Ge-doped rocksalt Al<sub>0.67</sub>Sc<sub>0.33</sub>N with Ge on 6.25% of cation sites and charge-compensating cation vacancies on 2.08%, stress-free, one quasi-random Al28Sc16Ge3N48 cell | HSE06 on r²SCAN+rVV10 geometries (remark: not checked against measurements) | VBM relative to wurtzite, aligned at the anions 0.31 eV | conduction-band offset relative to the wurtzite phase, aligned at the anions -0.92 eV
gadolinium-doped Al<sub>0.75</sub>Sc<sub>0.25</sub>N, rocksalt phase, doping level 16.7% of cation sites, stress-free, one quasi-random Al28Sc12Gd8N48 cell | HSE06 on r²SCAN+rVV10 geometries (remark: not checked against measurements; 4f levels left out) | VBM relative to wurtzite, aligned at the anions 0.92 eV | conduction-band offset relative to the wurtzite phase, aligned at the anions -1.19 eV
indium-doped Ga<sub>0.75</sub>Sc<sub>0.25</sub>N, rocksalt phase, doping level 8.33% of cation sites, stress-free, one quasi-random Ga32Sc12In4N48 cell | HSE06 on r²SCAN+rVV10 geometries (remark: not checked against measurements) | VBM relative to wurtzite, aligned at the anions 0.55 eV | conduction-band offset relative to the wurtzite phase, aligned at the anions -0.30 eV
AlN, layered hexagonal, buckling suppressed by constraint, Nd dopant on 16.7% of cation sites, stress-free, one quasi-random Al40Nd8N48 cell | HSE06 on r²SCAN+rVV10 geometries (remark: not checked against measurements; 4f levels left out) | VBM relative to wurtzite, aligned at the anions 0.81 eV | conduction-band offset relative to the wurtzite phase, aligned at the anions -0.26 eV
Be-doped zinc-blende Zn<sub>0.67</sub>Mg<sub>0.33</sub>O (16.7% of cations replaced), stress-free, one quasi-random Zn24Mg16Be8O48 cell | HSE06 on r²SCAN+rVV10 geometries (remark: not checked against measurements) | VBM relative to wurtzite, aligned at the anions 0.02 eV | conduction-band offset relative to the wurtzite phase, aligned at the anions -0.14 eV
layered hexagonal phase of AlN containing calcium at 12.5% and silicon at 12.5% of the cation sites, constrained to stay flat, stress-free, one quasi-random Al36Ca6Si6N48 cell | HSE06 on r²SCAN+rVV10 geometries (remark: not checked against measurements) | VBM relative to wurtzite, aligned at the anions 0.37 eV | conduction-band offset relative to the wurtzite phase, aligned at the anions 0.20 eV
rock salt ZnO with Na on 16.7% of the cation sites and Al on 16.7% of the cation sites, stress-free, one quasi-random Zn32Na8Al8O48 cell | HSE06 on r²SCAN+rVV10 geometries (remark: not checked against measurements) | VBM relative to wurtzite, aligned at the anions -0.66 eV | conduction-band offset relative to the wurtzite phase, aligned at the anions 0.45 eV
Zr-doped rocksalt GaN with Zr on 12.5% of cation sites and charge-compensating cation vacancies on 4.17%, stress-free, one quasi-random Ga40Zr6N48 cell | HSE06 on r²SCAN+rVV10 geometries (remark: not checked against measurements) | VBM relative to wurtzite, aligned at the anions -0.24 eV | conduction-band offset relative to the wurtzite phase, aligned at the anions -0.19 eV